PET-OMAD-S (machine-learned potential) run on Ge3Pd2 in #62 finished: volume per atom = 16.7 Å^3/atom